DFT results

GGA-PBEsol run on tetragonal YAu2Be2 (P4/nmm) finished: bulk modulus B = 119 GPa
r²SCAN+rVV10 run on TmScRh2Te2 (P-4m2) finished: bulk modulus B = 121 GPa
r²SCAN run on orthorhombic BaLu2PdO5 (Pnma) finished: bulk modulus B = 126 GPa
r²SCAN+rVV10 run on orthorhombic Sm3Ni6Sb5 (Pmmn) finished: bulk modulus B = 108 GPa
r²SCAN run on SiB4P3 (P-43m) finished: bulk modulus B = 161 GPa
r²SCAN+rVV10 run on monoclinic Tl5SrTiNbSe8 (P2_1) finished: bulk modulus B = 21 GPa
r²SCAN run on AgCd3 (Pmmn) finished: bulk modulus B = 72 GPa
r²SCAN run on hexagonal Sc2AlB6 (P6/mmm) finished: bulk modulus B = 199 GPa